Computed values

Compound  System  Theory  Remark  Result
isolated neutral Tc–Hg atom pair  collision: head-on, energy: CM frame, electronic state: lowest found  scalar-relativistic Hartree-Fock  not checked against measurements  distance of closest approach r_0 at E = 3 eV 2.240 Å; distance of closest approach r_0 at E = 10 eV 1.886 Å; distance of closest approach r_0 at E = 30 eV 1.580 Å; distance of closest approach r_0 at E = 100 eV 1.240 Å; distance of closest approach r_0 at E = 300 eV 0.983 Å; distance of closest approach r_0 at E = 1000 eV 0.742 Å
isolated neutral He–Y atom pair  collision: head-on, energy: CM frame, electronic state: lowest found  scalar-relativistic CCSD(T)  not checked against measurements  distance of closest approach r_0 at E = 1000 eV 0.2525 Å; distance of closest approach r_0 at E = 3000 eV 0.143 Å
isolated neutral P–Ti atom pair  collision: head-on, energy: CM frame, electronic state: lowest found  scalar-relativistic CCSD(T)  not checked against measurements; less sure, as one determinant describes the pair poorly  distance of closest approach r_0 at E = 1 eV 1.663 Å; distance of closest approach r_0 at E = 3 eV 1.583 Å
isolated neutral Na–Se atom pair  collision: head-on, energy: CM frame, electronic state: lowest found  scalar-relativistic PBE0  not checked against measurements  distance of closest approach r_0 at E = 1000 eV 0.4538 Å; distance of closest approach r_0 at E = 3000 eV 0.2991 Å
an isolated pair of neutral Na and Ga atoms  lowest electronic state found, head-on collision, by centre-of-mass energy  scalar-relativistic PBE0  not checked against measurements  distance of closest approach r_0 at E = 1000 eV 0.438 Å; distance of closest approach r_0 at E = 3000 eV 0.2886 Å
isolated neutral Be–Ga atom pair  collision: head-on, energy: CM frame, electronic state: lowest found  scalar-relativistic CCSD(T)  not checked against measurements  distance of closest approach r_0 at E = 1000 eV 0.3023 Å; distance of closest approach r_0 at E = 3000 eV 0.1834 Å
isolated neutral N–Rb atom pair  collision: head-on, energy: CM frame, electronic state: lowest found  scalar-relativistic PBE0  not checked against measurements  distance of closest approach r_0 at E = 1000 eV 0.4079 Å; distance of closest approach r_0 at E = 3000 eV 0.260 Å
an isolated pair of neutral S and Cu atoms  lowest electronic state found, head-on collision, by centre-of-mass energy  scalar-relativistic Hartree-Fock  not checked against measurements  distance of closest approach r_0 at E = 1 eV 1.692 Å; distance of closest approach r_0 at E = 3 eV 1.599 Å; distance of closest approach r_0 at E = 10 eV 1.394 Å; distance of closest approach r_0 at E = 30 eV 1.153 Å; distance of closest approach r_0 at E = 100 eV 0.888 Å; distance of closest approach r_0 at E = 300 eV 0.688 Å
an isolated pair of neutral O and S atoms  lowest electronic state found, head-on collision, by centre-of-mass energy  scalar-relativistic PBE0  not checked against measurements  distance of closest approach r_0 at E = 1 eV 1.143 Å; distance of closest approach r_0 at E = 3 eV 1.112 Å; distance of closest approach r_0 at E = 10 eV 1.033 Å; distance of closest approach r_0 at E = 30 eV 0.911 Å; distance of closest approach r_0 at E = 100 eV 0.735 Å; distance of closest approach r_0 at E = 300 eV 0.528 Å
isolated neutral Si–Rh atom pair  collision: head-on, energy: CM frame, electronic state: lowest found  scalar-relativistic Hartree-Fock  not checked against measurements  distance of closest approach r_0 at E = 1000 eV 0.528 Å; distance of closest approach r_0 at E = 3000 eV 0.3584 Å
an isolated pair of neutral Mn and Ru atoms  lowest electronic state found, head-on collision, by centre-of-mass energy  scalar-relativistic ωB97M-V  not checked against measurements  distance of closest approach r_0 at E = 1000 eV 0.598 Å; distance of closest approach r_0 at E = 3000 eV 0.4173 Å
an isolated pair of neutral As and Sb atoms  lowest electronic state found, head-on collision, by centre-of-mass energy  scalar-relativistic ωB97M-V  not checked against measurements  distance of closest approach r_0 at E = 1000 eV 0.661 Å; distance of closest approach r_0 at E = 3000 eV 0.4683 Å